formula, case, functional, remark, result
"substrate-free Hf0.5Zr0.5O2 film 6 cation layers thick, cut parallel to the (001) plane of the monoclinic P21/c crystal", "Hf and Zr in alternate planes, 2×1 cell, bare, doped with 1 Ce for Hf per 53 Å² cell, dopants in the second cation layer at the face with the lower vacuum level before doping", r²SCAN on r²SCAN+rVV10 geometries, not checked against measurements, "E_sol(Ce) per Ce, fluorite CeO2 absorbed, monoclinic HfO2 expelled 0.608 eV per Ce; ΔE_vac(doped) − ΔE_vac(undoped), both taken as the originally higher-E_vac face minus the originally lower one 0.00 eV"
free-standing (110)-cut membrane of rutile-structured TiO2 (P42/mnm) comprising 6 cationic layers, "2×1 lateral cell (38 Å²), no adsorbates, 1 substitutional Ce at Ti sites, dopants in the subsurface cation layer", PBEsol on r²SCAN+rVV10 geometries, not checked against measurements, solution energy (taking up fluorite CeO2 and giving off rutile TiO2) 1.869 eV per Ce; change in the vacuum level difference across the slab relative to the undoped slab (surface closer to the dopants minus surface farther away) 0.38 eV